Simulation summary

HfTe5 (space group Cmcm), elements: metals by r2SCAN → minimum site-exchange energy of two unlike atoms 2.59 eV
inverse spinel O4SnZn2 (space group P4_122), elements: metals by HSE06 → minimum site-exchange energy of two unlike atoms 0.85 eV
Ni2Rh13 (space group P-1) by r2SCAN → minimum site-exchange energy of two unlike atoms -0.04 eV
Sb2SnTe3 (space group P-3m1) by r2SCAN → minimum site-exchange energy of two unlike atoms -0.09 eV